DFT results

Within DFT (PBEsol), the band of the Ti-Cl stretch of Cl bonded to Mo and Ti (one mode per cell) at the reacting site after the step TiCl3* → TiCl2* + Cl* (earlier: TiCl4 dissociates at its bond to Cl) on pristine Mo(110) (1.1 nm² cell) (remark: such values missed their lab check in r2SCAN+rVV10; the product may have lower forms) is found to have a vibrational frequency in the harmonic approximation of 361 1/cm. Within r2SCAN+rVV10, the band of the symmetric N-H stretch of weakly hydrogen-bonded NH2 bonded to Si (one mode per cell) at the reacting site after the step N-H* + SiMe3(NMe2) → N-SiMe3* + HNMe2 on NH2/NH-terminated amorphous Si3N4 (4.3 NH2/nm², 4.3 NH/nm²) (1.2 nm² cell) (remark: such values missed their lab check in r2SCAN+rVV10; one small patch, and a learned potential made the glass; the product may have lower forms) is found to have a vibrational frequency in the harmonic approximation of 3422 1/cm and an ω_harm (D in place of H) of 2478 1/cm. Within RPBE, the complex formed by a substitutional Si atom and the F interstitial in diamond-cubic germanium (at the measured lattice, charge +1, C1 symmetry, local vibrational mode: the 2nd highest of 4, an asymmetric Ge-Si-Ge stretch) is found to have a harmonic mode frequency ω (64-site supercell, Brillouin zone sampled at one point) of 415 1/cm. Within RPBE, the complex formed by a S monovacancy and the H interstitial in molybdenite (molybdenum disulfide) in P63/mmc, #194 (2H polytype, at the measured lattice, charge +1, C3v symmetry, local vibrational mode: the 2nd highest of 2, 2-fold degenerate) is found to have a vibrational frequency in the harmonic approximation of 781 1/cm. The complex formed by a Si substitutional on Hf and a Sr substitutional on Hf in hafnium oxide in Pca21, #29 (charge -2, C1 symmetry, local vibrational mode: the highest of 3) was studied in HSE06 at r2SCAN's lattice (remark: its lab check passed, but had no case like this), where its vibrational frequency in the harmonic approximation equals 891 1/cm. Within r2SCAN+rVV10, the band of the C-C stretch of CH bonded to two C and Hf (mixed with the bend of CH bonded to two C and Hf; C-C stretch of CH3 bonded to C; the highest in wavenumber of 3 such; 2 modes per cell) at the reacting site after the step Si-H* + Hf(MeCp)2Me(OMe) → Si-Hf(MeCp)2(OMe)* + CH4 on H–Si(100)(2×1) with one Si–H bond per dimer atom (1.2 nm² cell) (remark: the product may have lower forms) is found to have an intensity-weighted average harmonic wavenumber of 1524 1/cm and an ω_harm (D in place of H) of 1484 1/cm. Within DFT (PBEsol), the band of the symmetric Ru-C stretch of CH bonded to two C and Ru (one mode per cell) at the reacting site after the step RuCp2 → Ru(C5H5)* + C5H5* on pristine Al(111) (1.1 nm² cell) (remark: such values missed their lab check in r2SCAN+rVV10; the product may have lower forms) is found to have a vibrational frequency in the harmonic approximation of 328 1/cm. The band of the antisymmetric deformation of CH3 bonded to Si (6 modes per cell) at the reacting site before the step O-SiMe3* + [AlMe2(OiPr)]2 → O-Al2Me3(OiPr)2* + SiMe4 (earlier: SiMe3(NMe2) binds at O-H and loses NMe2 as HNMe2) on (101)-oriented alpha-cristobalite SiO2 with 4.9 Q3 Si-OH surface sites per nm² (1.6 nm² cell) was studied in DFT (PBEsol) (remark: such values missed their lab check in r2SCAN+rVV10), where its intensity-weighted average harmonic wavenumber equals 1388 1/cm.